Simulation summary

| formula | space group | case | functional | remark | result |
|---|---|---|---|---|---|
| CoNi2Si6 | Immm | Al substituting for Si (next to 2 Co and 2 Ni), 1 in 24 | DFT-r2SCAN | - | DOS near EF (about ±0.4 eV) 0.150 states/eV per atom |
| HfZr2N3 | I4/mmm | W substituting for Hf, 1 in 5 | DFT-r2SCAN | - | DOS near EF (about ±0.4 eV) 0.316 states/eV per atom |
| Na9CdAg17 | P-62m | - | DFT-r2SCAN | - | DOS near EF (about ±0.4 eV) 0.261 states/eV per atom |
| C15 ZrMo₂ | No. 227 | substitutional manganese on the molybdenum site, 1 in every 16 substituted | DFT-r2SCAN | - | DOS near EF (about ±0.4 eV) 0.597 states/eV per atom |
| Mo6PtAl | Pm-3 | neutral Al-on-Pt antisite, 32-atom cell | DFT-PBE | - | DOS near EF (about ±0.4 eV) 0.679 states/eV per atom |
| monoclinic TaWMo₂ | No. 10 | substitutional zirconium on the tantalum site, 12.5% Zr doping | DFT-PBEsol | - | DOS near EF (about ±0.4 eV) 0.470 states/eV per atom |
| triclinic WTi₅C₆ | No. 2 | substitutional chlorine on the carbon site (next to 4 Ti and 2 W), 1 in every 18 substituted | DFT-r2SCAN | - | DOS near EF (about ±0.4 eV) 0.250 states/eV per atom |
| ZnNi2O4 | Fd-3m | - | DFT-PBEsol | - | DOS near EF (about ±0.4 eV) 0.534 states/eV per atom; spin polarization near EF 83.32 %; maximum local spin moment 0.758 Bohr magnetons |
| Y2CH2 | P-3m1 | - | DFT-PBE | - | DOS near EF (about ±0.4 eV) 0.165 states/eV per atom |
| Ti8C5 | R-3m | - | DFT-PBE | - | DOS near EF (about ±0.4 eV) 0.488 states/eV per atom |
| orthorhombic WCuAl₄ | No. 67 | substitutional nickel on the copper site, 1 in every 6 substituted | DFT-PBEsol | - | DOS near EF (about ±0.4 eV) 0.428 states/eV per atom |
| orthorhombic PtNiSi₂ | No. 26 | - | DFT-PBE | - | DOS near EF (about ±0.4 eV) 0.294 states/eV per atom |
| trigonal Cu₂Al₃ | No. 164 | - | DFT-r2SCAN | - | DOS near EF (about ±0.4 eV) 0.229 states/eV per atom |
| monoclinic ordered Ta₀.₅Nb₀.₅Al₃ | No. 12 | substitutional germanium on the aluminum site (next to 8 Al, 2 Nb and 2 Ta), 8.33% Ge doping | DFT-PBEsol | - | DOS near EF (about ±0.4 eV) 0.272 states/eV per atom |
| infinite-layer CaCuO₂ | - | - | SCAN | - | DOS near EF (about ±0.4 eV) 0.174 states/eV per atom |
| rhombohedral Fe₃Ni₃O₈ | No. 166 | - | LDA (VWN) | doubtful | DOS near EF (about ±0.4 eV) 0.743 states/eV per atom; spin polarization near EF -71.00 %; maximum local spin moment 1.317 Bohr magnetons |
| Ti3C2Si | P63/mmc | - | DFT (LDA) | - | DOS near EF (about ±0.4 eV) 0.297 states/eV per atom |
| orthorhombic NbW₂Mo | No. 47 | - | DFT-PBEsol | - | DOS near EF (about ±0.4 eV) 0.459 states/eV per atom |
| hexagonal WVS₄ | No. 187 | substitutional indium on the tungsten site, 1 in every 4 substituted | PBE+D3(BJ) | - | DOS near EF (about ±0.4 eV) 0.529 states/eV per atom; spin polarization near EF -16.65 %; net magnetic moment of the simulation cell (spin only) 2.995 Bohr magnetons; maximum local spin moment 0.723 Bohr magnetons |
| pyrolusite (MnO₂) | - | neutral manganese vacancy defect, calculated in a cell of 24 atoms | DFT-PBEsol | - | DOS near EF (about ±0.4 eV) 0.480 states/eV per atom; spin polarization near EF -14.99 %; net magnetic moment of the simulation cell (spin only) 3.46 Bohr magnetons; maximum local spin moment 2.249 Bohr magnetons |
| trigonal Si₇C | No. 156 | - | DFT-PBEsol | - | DOS near EF (about ±0.4 eV) 0.100 states/eV per atom |
| MnP-type PdSi | - | - | DFT-r2SCAN | - | DOS near EF (about ±0.4 eV) 0.254 states/eV per atom |
| orthorhombic NbWMo₂S₈ | No. 25 | neutral sulfur vacancy defect (site 4 of 4), calculated in a cell of 24 atoms | PBE+D3(BJ) | - | DOS near EF (about ±0.4 eV) 0.237 states/eV per atom |
| beta-Ti₃Au | No. 223 | substitutional hafnium on the titanium site, 16.7% Hf doping | rSCAN | - | DOS near EF (about ±0.4 eV) 0.997 states/eV per atom |